[SevenNet-l3i5+D3(BJ) (machine-learned potential)] WMoS4 (R3m), +3% uniaxial strain along [11-20]: strain energy = 7.144 meV atom⁻¹, uniaxial stress (tension positive) = 4.383 GPa
[revPBE+D3(BJ)] wurtzite aluminum antimonide (P6_3mc), -2.25% uniaxial strain along [0001]: strain energy = 5.078 meV atom⁻¹, uniaxial stress (tension positive) = -2.555 GPa
[PET-OMat-S (machine-learned potential)] MnFe6Co (P4/mmm), -0.5% biaxial strain in the (001) plane: strain energy = 0.435 meV atom⁻¹, half-trace of the in-plane stress tensor (compression negative) = -1.230 GPa
[PET-OMAD-S (machine-learned potential)] BaAlSi (P-6m2), -0.5% biaxial strain in the (0001) plane: strain energy = 0.522 meV atom⁻¹, half-trace of the in-plane stress tensor (compression negative) = -0.631 GPa
[PET-OMat-S (machine-learned potential)] Nb4VC2N3 (Cm), -3% biaxial strain in the (001) plane, other dimensions held: strain energy = 42.82 meV atom⁻¹, half-trace of the in-plane stress tensor (compression negative) = -22.80 GPa
[MACE-MPA-0 (machine-learned potential)] wurtzite boron arsenide, +2.4% biaxial strain in the (0001) plane: strain energy = 17.07 meV atom⁻¹, half-trace of the in-plane stress tensor (compression negative) = 7.939 GPa
[MACE-MPA-0 (machine-learned potential)] SrPbHf2O6 (Pmm2), +1.5% biaxial strain in the (001) plane: strain energy = 5.898 meV atom⁻¹, half-trace of the in-plane stress tensor (compression negative) = 4.311 GPa
[PBE] PbGeO3 (Cm), +2% uniaxial strain along [100], other dimensions held: strain energy = 0.580 meV atom⁻¹, uniaxial stress (tension positive) = 0.551 GPa
[r2SCAN] vacancy-ordered double perovskite cesium tellurium chloride, -2% biaxial strain in the (001) plane: strain energy = 1.762 meV atom⁻¹, half-trace of the in-plane stress tensor (compression negative) = -0.459 GPa
[MACE-MPA-0 (machine-learned potential)] CoNiSi2 (P2_1), +2% uniaxial strain along [001]: strain energy = 2.941 meV atom⁻¹, uniaxial stress (tension positive) = 4.168 GPa
[PET-MAD-S 1.6 (machine-learned potential)] Hf5ZrN6 (P2/m), +3.38% shear strain between [010] and [001]: strain energy = 7.476 meV atom⁻¹, stress in shear = 6.037 GPa
[GFN1-xTB (tight binding)] Ga4AlP5 (Cm), +2% biaxial strain in the (001) plane: strain energy = 6.666 meV atom⁻¹, half-trace of the in-plane stress tensor (compression negative) = 2.345 GPa